* SnAuCu (I4/mmm): r2SCAN volume 18.1 Å^3/atom